Simulation summary

[rev-vdW-DF2] the reaction Ru(C6H6)(chd)* → Ru(C6H6)* + chd* on Ru(0001) precovered with 7.5 O per nm², 1.59 nm² cell, chd: 1,3-cyclohexadiene: d_TS(Ru-C), breaking bond = 3.44 Å, ν_imag of the transition state (magnitude, slab frozen) = 41 1/cm, net Bader charge on the adsorbate in the activated complex = 0.36 e, E_ZPE(TS) − E_ZPE(IS) = -0.08 eV